Calculated properties

According to DFT-HSE06, LiY₂AuO₂Te₂ (space group P4̄m2) (uniaxially strained by +2.4% along [100], zero transverse strain) (remark: without LO-TO splitting) has a highest Γ-point phonon frequency of 464 cm-1.
According to DFT-PBEsol, Pd3Au (space group I4/mmm) (-2.25% biaxial strain in the (100) plane, other dimensions held) (remark: without LO-TO splitting) has a highest Γ-point phonon frequency of 238 cm-1.
At the CHGNet 0.3.0 (machine-learned potential) level, Sc₂Co₃Ga (space group R3̄m) (pressurized to 10 GPa) (remark: without LO-TO splitting) shows a highest Γ-point phonon frequency of 312 cm-1.
According to AM05, Mg₂SiGeSb₄ (space group I4̄) (remark: without LO-TO splitting) has a highest Γ-point phonon frequency of 329 cm-1.
According to DFT-r2SCAN, CaLa₂InS (space group P4/mmm) (remark: without LO-TO splitting) has a highest Γ-point phonon frequency of 396 cm-1.
According to DFT-r2SCAN, Re₂CoGa (space group F4̄3m) (at the lattice parameters of Mn₂CoGa) (remark: without LO-TO splitting) has a highest Γ-point phonon frequency of 246 cm-1.
According to DFT-r2SCAN, Mg₂CdSe₂Te (space group Cmc2₁) (remark: without LO-TO splitting) has a highest Γ-point phonon frequency of 290 cm-1.
At the DFT-HSE06 level, Ca₂AuGa (space group Fm3̄m) (remark: without LO-TO splitting) shows a highest Γ-point phonon frequency of 198 cm-1.